First-principles data

[DFT-r2SCAN] HfO2 + 6.25 at.% Sr (cation basis), orthorhombic Pbca, antipolar, with 3.12% of O sites empty to balance the dopant charge, lattice-matched to the polar phase's (001) plane under 0% biaxial strain, own minimum-energy orientation, cation disorder from a single Hf30Sr2O62 SQS (remark: not checked against measurements): energy relative to the polar Pca21 film = -26.7 meV per formula unit
[harmonic transition-state theory on r2SCAN+rVV10//rev-vdW-DF2] dissociation of adsorbed SiIN(CH3)2 into adsorbed SiN(CH3)2 and I on the Si/Ti-terminated Ti5Si3(0001) surface (remark: the same calculation in rev-vdW-DF2 missed its lab check on barriers; run without spin, with rev-vdW-DF2's change with spin added; the program warned about an electronic state): log10 of the forward rate constant in s⁻¹ (200 °C) = 1.3, log10 of the forward rate constant in s⁻¹ (300 °C) = 3.3, log10 of the forward rate constant in s⁻¹ (400 °C) = 4.7, log10 of the backward rate constant in s⁻¹ (300 °C, per site at unit coverages) = -5.7
[r2SCAN+rVV10] hydroxylated (101) face of α-cristobalite SiO2 with 4.9 OH nm⁻² present as single silanols, band of the bend of OH bonded to Si (mixed with the Si-O stretch of OH bonded to Si; motion of the slab's own bonds; 2 modes per cell) at the reacting site before the step O-HfI3* + H2O → O-HfI2(OH)* + HI (earlier: HfI4 binds at O-H and loses I as HI), slab model with a cell area of 1.6 nm² (remark: not checked against measurements): infrared intensity (per cell, field normal to the surface) = 130 km/mol
[DFT-r2SCAN] F-treated OSi2≡Si dangling bond near the interface of the Hf0.5Zr0.5O2/SiO2 bilayer on Si(001), bottom interface Si(001)/SiO2, no. 4, 0.5 Å on the Si side (remark: one site in one model; the site was built around H, so may be tight; a lower structure may be missing; not checked against measurements): binding energy (positive if bound) relative to a free F atom (charge 0 before and after) = 6.36 eV, binding energy (positive if bound) relative to a free F atom (Fermi level at the VBM of Si) = 6.36 eV, binding energy (positive if bound) relative to a free F atom (Fermi level at mid-gap of Si) = 6.36 eV, binding energy (positive if bound) relative to a free F atom (Fermi level at the CBM of Si) = 6.36 eV
[rev-vdW-DF2] Al(CH3)2Cl adsorbed on the CH3-precovered (7.5 nm⁻²), Al/Ni-terminated NiAl(110) surface, periodic surface cell of 0.94 square nanometres (remark: an adsorbed state may be short-lived; the layer has a lower arrangement that the search missed): net Bader charge on the adsorbate = -0.03 e, work function change on adsorption = 0.30 eV, highest harmonic wavenumber of the adsorbate = 3015 cm-1
[DFT-HSE06] oxygen vacancy near the interface between Al2O3 and In-terminated InP(001), 0.1 Å into the amorphous Al2O3 from interface 1, the upper cation-terminated (001) face of InP against Al2O3, at a site bonded to 1 Al + 2 In (remark: one site in one model): net spin moment (charge state -2) = 0.00 μB, shortest distance across the vacancy, Al-In (charge state -2) = 2.68 Å
[DFT-PBEsol] Zn,W-codoped polar orthorhombic Hf0.5Zr0.5O2 (Pca2₁) with 6.25% Zn and 6.25% W on the cation sites, stress-free, one SQS (Hf14Zr14Zn2W2O64), homogeneous switching, polar layers become spacers and spacers become polar (remark: not checked against measurements; another path to the same state is lower): switching barrier = 72.1 meV per formula unit
[DFT-r2SCAN] Zn interstitial in a-MgSiO3, ground-state site in each structural model, averaged over models (remark: not checked against measurements; a learned potential made the glass): transition level above valence band (+2/0) = 2.97 eV
[DFT-r2SCAN] cubic AuAl2 [Fm-3m], S_i, most stable site, S replaces Au and kicks it off its lattice site, S bonded to 4 Al, displaced Au off-lattice: vibrational energy ħω of S in the fixed host (lowest of three modes) = 25 meV, vibrational energy ħω of S in the fixed host (middle of three modes) = 25 meV, vibrational energy ħω of S in the fixed host (highest of three modes) = 27 meV
[DFT-r2SCAN] non-crystalline Ga-Zn oxide of metal composition Ga:Zn = 1:1, O atom (bonded to 2 Ga and 2 Zn; 3.92 Å from the defect) at interstitial H (charge -1; as a hydroxyl; nearest metals Zn at 2.4 Å, Zn at 2.4 Å, Zn at 2.6 Å, Zn at 2.7 Å and Zn at 3.2 Å) (remark: such values missed their lab check; a learned potential made the glass; metals trap two of the electrons; includes a lasting rearrangement of the glass): quadrupole coupling C_Q of ¹⁷O = -2.49 MHz, field-gradient asymmetry η = 0.73
[r2SCAN+rVV10] wurtzite GaN with Zn on 16.7% of the cation sites and Sn on 16.7% of the cation sites, stress-free, one quasi-random Ga32Zn8Sn8N48 cell, lowest unconstrained path found for polarization reversal in 48 formula units (remark: not checked against measurements): switching barrier = 99.4 meV per formula unit
[DFT-HSE06] oxygen interstitial close to the amorphous HfO2/amorphous InGaZnO4 interface, on the a-InGaZnO4 side, 4.5 Å from interface 2, bonds: 2 O at charge +2, 1 In and 2 Zn at charge -2 (remark: one site in one model; not converged with the cell's size; this method missed its lab check): effective correlation energy U (charge +1) = 0.79 eV